Cu2O(100) with 5.6 bridging OH/nm² (model of native copper oxide), reaction O-H* + MoCl5 → O-MoCl4* + HCl, surface cell area 1.43 nm², p = 10 Pa; transition-state theory on optB88-vdW//r2SCAN+rVV10 (remark: r2SCAN+rVV10 missed its lab check on sticking probabilities; a lower path may exist); log10 of the reverse rate constant in s⁻¹ (250 °C): 7.9; log10 of the reaction probability per collision (250 °C): 0.0